Computed values

[r2SCAN] orthorhombic Co₃FeB₂ (110) (Fmm2, No. 42), 7.3 Å thick layer (remark: doubtful: it includes the strain energy of another functional's geometry): surface energy σ = 2.70 J/m2
[SCAN] beta-Si3N4 (P63/m), (0001) surface, 7.3 Å film (remark: doubtful: it includes the strain energy of another functional's geometry): surface energy σ = 3.06 J/m2; vs experimental value: Si3N4 (phase not stated): mean surface energy 1.8 J/m² (clean powder)
[PBE] rhombohedral ZnMgO₂ (112̄0) (R3m, No. 160), 4.9 Å thick layer: surface energy σ = 1.12 J/m2
[PBE] ilmenite-type NiMnO₃ (0001), 9.1 Å thick layer (remark: not the ground state; doubtful): surface energy σ = 0.26 J/m2
[PBE] orthorhombic MoWGe₂Si₂ (010) (Amm2, No. 38), 9.3 Å thick layer: surface energy σ = 1.87 J/m2
[PBEsol] orthorhombic MoTi (010) (Cmmm, No. 65), 13.8 Å thick layer (remark: doubtful: it includes the strain energy of another functional's geometry): surface energy σ = 2.42 J/m2
[MEAM (force field)] cubic CoMn (110) (Pm3̄m, No. 221), 6.0 Å thick layer: surface energy σ = 1.81 J/m2
[LDA] CsMn2P2 (I4/mmm), (101) surface, 7.3 Å film (remark: doubtful: it includes the strain energy of another functional's geometry): surface energy σ = 1.21 J/m2
[PET-MAD-S 1.6 (machine-learned potential)] cubic SrF₂ (111), 13.2 Å thick layer: surface energy σ = 0.45 J/m2; vs experimental value: surface energy 0.356 J/m² (single crystal, (111) face, cleavage)
[PET-OMat-S (machine-learned potential)] delafossite CuLaO₂ (112̄0) (R3̄m, No. 166), 3.9 Å thick layer: surface energy σ = 0.59 J/m2
[LAK] monoclinic AlB₃N₃P (010) (Cm, No. 8), 7.0 Å thick layer (remark: doubtful: it includes the strain energy of another functional's geometry): surface energy σ = 1.07 J/m2
[SevenNet-l3i5 (machine-learned potential)] anti-CdCl2-type Cs₂O (112̄0), 6.2 Å thick layer: surface energy σ = 0.25 J/m2
[LDA] MgC2 (I4/mmm), (001) surface, 16.9 Å film (remark: doubtful: it includes the strain energy of another functional's geometry): surface energy σ = 1.27 J/m2
[PET-OMat-S (machine-learned potential)] tetragonal Ga₂Co (001) (P4/mmm, No. 123), 17.1 Å thick layer: surface energy σ = 0.97 J/m2
[PET-OMat-S (machine-learned potential)] TiW4 (R-3m), (0001) surface, 4.6 Å film: surface energy σ = 3.25 J/m2
[PBE] rutile VO₂ (100), 9.2 Å thick layer: surface energy σ = 0.47 J/m2